Calculated properties

crystal  symmetry  case  functional  remark  result
Rh3CuZn2  -  (010)-cut slab, about 13 Å thick ({110} on the underlying cubic axes), with Ag for the outermost Cu  DFT-HSE06  -  calculated E_gap 0.00 eV
K2AlF6  P-3m1  -  SG4  doubtful: a missing or small moment may come from starting with too little spin, or none  density of states within about 0.2 eV of the Fermi energy 1.438 states/eV per atom
Tl2ZnF4  I4/mmm  (100) surface plane, 4.1 Å film  EV93  -  calculated E_gap 4.00 eV
Ir3Co11  P-6m2  Au substituting for Co (Au_Co) (site 5 of 6), 2.27% Au  DFT-PBEsol  doubtful: differences from other cells or methods may come from unequal k-meshes, smearings or other settings  total spin moment per cell 70.14 Bohr magnetons
HfV2O6  C2/m  -  DFT-PBEsol  without LO-TO splitting  highest Γ-point phonon frequency 947 cm-1
Ga2Al6N7P  P3m1  neutral N vacancy (site 6 of 7), 48-atom cell, from the pure elements  r2SCAN+SOC  doubtful: it includes the strain energy of another functional's geometry  E_f 5.72 eV
TaRuCu2  I4/mmm  (100) surface plane, 3.6 Å film  DFT-r2SCAN  -  avg. NN distance rNN 2.442 Å; film thickness measured between the outermost atomic centers 1.694 Å; shortest interatomic distance d_min 2.399 Å
TaWMo2  Immm  -  DFT (LDA)  -  density of states within about 0.2 eV of the Fermi energy 0.429 states/eV per atom; mean carrier speed at the Fermi energy 7.596 10⁵ m/s
InBP2  R3m  (11-20) surface plane, 7.3 Å film  DFT-r2SCAN  -  γ_surf 0.16 J/m^2
Sr2Li2CuAgO4  C2  -  evGW0@PBEsol  -  calculated E_gap 3.20 eV
Ca2VIr3  P6_3/mmc  (10-10) surface plane, 9.5 Å film  DFT-PBEsol  -  WF 3.14 eV
Sc2HfGa  P4/mmm  -  PBEsol+SOC  -  density of states within about 0.2 eV of the Fermi energy 0.959 states/eV per atom
Ti2W  P-3m1  -  DFT-PBEsol  -  density of states within about 0.4 eV of the Fermi energy 1.371 states/eV per atom
L12 PdCu3  -  Mo substituting for Pd (Mo_Pd), 25% Mo  DFT-r2SCAN  -  lattice parameter along the a axis 3.684 Å; doped-site bond distance d_avg, averaged over the 12 nearest neighbours 2.590 Å; change in average atomic volume 0.996 %
Sr2Ca2Bi2S  I4/mmm  -  r2SCAN+SOC  -  hole effective mass mh* harmonically averaged over directions 0.166 m₀
La2Ni4GeSb3  P-4m2  Bi substituting for Sb (Bi_Sb) (4-fold site), 1 in 12  DFT-PBEsol  -  density of states within about 0.4 eV of the Fermi energy 0.537 states/eV per atom